Computed values

| Crystal | Symmetry | Case | Method | Nearest-neighbour distance of Ga in the bulk, charge state 0 [Å] | Löwdin charge of Ga in the bulk, charge state 0 [e] | Relaxation volume Ω_rel in the bulk for charge state 0 [Å^3] |
|---|---|---|---|---|---|---|
| AlSb | F-43m | Ga_Al at the Al core of the 30° Shockley partial dislocation, Burgers vector 1/6⟨112⟩, line along ⟨110⟩, glide plane (111), core structure: glide set, with its core atoms paired along the line, one defect per 17.5 Å of line | r²SCAN | 2.67 | -0.16 | -1.2 |